Computed values

DFT-r2SCAN predicts that Ba4Nb2O9 (space group P63/m) has a frequency of the strongest IR mode of 619 cm⁻¹, an IR intensity of the most intense mode of 5460 km/mol, a total intensity of the IR-active modes of 13485 km/mol and a highest polar LO phonon frequency of 773 cm⁻¹.
r2SCAN+rVV10 and r2SCAN predicts that CsAuTe (space group Pmma, orthorhombic) has a frequency of the strongest IR mode of 167 cm⁻¹, an IR intensity of the most intense mode of 30.6 km/mol, a total intensity of the IR-active modes of 109 km/mol and a highest polar LO phonon frequency of 205 cm⁻¹.
DFT-r2SCAN predicts that SrCa2N2 (space group P-3m1, trigonal) has a frequency of the strongest IR mode of 366 cm⁻¹, an IR intensity of the most intense mode of 2838 km/mol, a total intensity of the IR-active modes of 4653 km/mol and a highest polar LO phonon frequency of 535 cm⁻¹.
DFT-r2SCAN predicts that Bi6ZrO8(PO4)2 (space group C2) has a frequency of the strongest IR mode of 890 cm⁻¹, an IR intensity of the most intense mode of 2878 km/mol, a total intensity of the IR-active modes of 26726 km/mol and a highest polar LO phonon frequency of 1164 cm⁻¹.
DFT-r2SCAN predicts that LuY3O6 (space group C2) has a frequency of the strongest IR mode of 367 cm⁻¹, an IR intensity of the most intense mode of 1012 km/mol, a total intensity of the IR-active modes of 8143 km/mol and a highest polar LO phonon frequency of 622 cm⁻¹.
DFT-r2SCAN gives Rb2PdH4 (space group P42/mnm, tetragonal) a frequency of the strongest IR mode of 1520 cm⁻¹, an IR intensity of the most intense mode of 1697 km/mol, a total intensity of the IR-active modes of 3883 km/mol and a highest polar LO phonon frequency of 1588 cm⁻¹.
DFT-r2SCAN predicts that Cu3TeS3Cl (space group R3m) has a frequency of the strongest IR mode of 177 cm⁻¹, an IR intensity of the most intense mode of 344 km/mol, a total intensity of the IR-active modes of 707 km/mol and a highest polar LO phonon frequency of 354 cm⁻¹.
r2SCAN+U and HSE06 gives double perovskite Ca2CoWO6 a frequency of the strongest IR mode of 581 cm⁻¹, an IR intensity of the most intense mode of 1225 km/mol, a total intensity of the IR-active modes of 10626 km/mol and a highest polar LO phonon frequency of 764 cm⁻¹.
DFT-r2SCAN gives SrTeO3 (space group P21/c) a frequency of the strongest IR mode of 688 cm⁻¹, an IR intensity of the most intense mode of 524 km/mol, a total intensity of the IR-active modes of 2567 km/mol and a highest polar LO phonon frequency of 795 cm⁻¹.
r2SCAN+rVV10 and HSE06 gives C18H18CoN4O6 (space group P-1, triclinic) a frequency of the strongest IR mode of 3332 cm⁻¹, an IR intensity of the most intense mode of 3104 km/mol, a total intensity of the IR-active modes of 16574 km/mol and a highest polar LO phonon frequency of 3577 cm⁻¹.
r2SCAN+rVV10 and r2SCAN gives KBa4Bi3O (space group I4/mcm, tetragonal) a frequency of the strongest IR mode of 266 cm⁻¹, an IR intensity of the most intense mode of 1234 km/mol, a total intensity of the IR-active modes of 2946 km/mol and a highest polar LO phonon frequency of 320 cm⁻¹.
DFT-r2SCAN gives BaAg2TiS4 (space group I222, orthorhombic) a frequency of the strongest IR mode of 392 cm⁻¹, an IR intensity of the most intense mode of 1041 km/mol, a total intensity of the IR-active modes of 3176 km/mol and a highest polar LO phonon frequency of 440 cm⁻¹.
r2SCAN+U and HSE06 gives SnVO4 (space group I41md, tetragonal) a frequency of the strongest IR mode of 93 cm⁻¹, an IR intensity of the most intense mode of 4178 km/mol, a total intensity of the IR-active modes of 9294 km/mol and a highest polar LO phonon frequency of 810 cm⁻¹.
DFT-r2SCAN gives NaBaBO3 (space group C2/m, monoclinic) a frequency of the strongest IR mode of 1229 cm⁻¹, an IR intensity of the most intense mode of 960 km/mol, a total intensity of the IR-active modes of 3134 km/mol and a highest polar LO phonon frequency of 1312 cm⁻¹.
r2SCAN+rVV10 and r2SCAN predicts that GaAlSe3 (space group Cmc21) has a frequency of the strongest IR mode of 284 cm⁻¹, an IR intensity of the most intense mode of 565 km/mol, a total intensity of the IR-active modes of 1775 km/mol and a highest polar LO phonon frequency of 352 cm⁻¹.
r2SCAN+U and HSE06 predicts that Mo2O3 (space group R-3c, rhombohedral) has a frequency of the strongest IR mode of 478 cm⁻¹, an IR intensity of the most intense mode of 1811 km/mol, a total intensity of the IR-active modes of 3924 km/mol and a highest polar LO phonon frequency of 655 cm⁻¹.